Task: estimate the RPBE-D3//r2SCAN+rVV10 result for BMe3 adsorbed on amorphous Al2O3 with 7.2 OH per nm² (intact molecule, surface coverage 0.90 nm^-2) (remark: not checked against measurements; one small patch, and a learned potential made the glass; the surface is metastable, as it has a lower form).
Answer: adsorption energy, negative when adsorption is favourable -0.89 eV

Q: What does HSE06-D3//r2SCAN+rVV10 give for RuO$_4$ adsorption on hydroxylated hexagonal La$_2$O$_3$(0001), OH coverage 10.0 nm⁻² (intact molecule, surface coverage 0.83 nm^-2) (remark: not checked against measurements; its spin isn't that in which it was relaxed; one of several forms of this termination; the surface is metastable, as it has a lower form)?
A: The adsorption energy, negative when adsorption is favourable is -1.60 eV.

Task: estimate the r2SCAN+rVV10//rev-vdW-DF2 result for TiI4 adsorbed on the Si-terminated C54-TiSi2(111) surface precovered with 8.8 Si atoms/nm² (lateral cell area: 1.36 nm²) (remark: the same calculation in rev-vdW-DF2 missed its lab check on clean surfaces).
Answer: surface binding energy of the adsorbate, E$_b$ (negative if bound) -0.92 eV

Q: What does RPBE-D3//r2SCAN+rVV10 give for SiH2(NHtBu)2 adsorbed on hydroxylated monoclinic HfO2(-111), with 2.3 terminal OH and 2.3 bridging OH per nm² (coverage 0.76 per nm², intact) (remark: not checked against measurements)?
A: The adsorption energy, negative when adsorption is favourable is -1.25 eV.

Task: estimate the ωB97M-V//r2SCAN+rVV10 result for adsorbed TiCl$_4$ on clean GaP(110) (intact molecule, surface coverage 0.80 nm^-2) (remark: the same calculation in r2SCAN+rVV10 missed its lab check).
Answer: adsorption energy, negative when adsorption is favourable -1.11 eV

Task: estimate the RPBE//rev-vdW-DF2 result for SiBr$_3$Cl(ads) on TiSi(210) (Si-term., b < c < a) (remark: the same calculation in rev-vdW-DF2 missed its lab check).
Answer: surface binding energy of the adsorbate, E$_b$ (negative if bound) 0.19 eV and formation energy relative to HCl(g), SiH$_4$(g), HBr(g) and H$_2$(g) -2.47 eV

Q: What does optB88-vdW//rev-vdW-DF2 give for NH$_3$* on the Ni-terminated δ-Ni$_2$Si(100) surface (axes b < a < c) (remark: the same calculation in rev-vdW-DF2 missed its lab check)?
A: The surface binding energy of the adsorbate, E$_b$ (negative if bound) is -1.22 eV.

Q: What does HSE06-D3//r2SCAN+rVV10 give for dicobalt hexacarbonyl tert-butylacetylene adsorbed on amorphous Si3N4 with 4.3 NH2 and 4.3 NH per nm² (intact molecule, surface coverage 0.43 nm^-2) (remark: not checked against measurements; one small patch, and a learned potential made the glass; the surface is metastable, as it has a lower form)?
A: The adsorption energy, negative when adsorption is favourable is -0.98 eV.